Calculated properties

a-In-Ga-O (cation ratio In:Ga = 2:1), In atom (bonded to 6 O at 2.02 to 2.62 Å), quenched sample no. 2, free of defects
functional: HSE06 on r2SCAN geometries
remark: such values missed their lab check, which had only other elements; a learned potential made the glass
quadrupole coupling C_Q of ¹¹⁵In: 268 MHz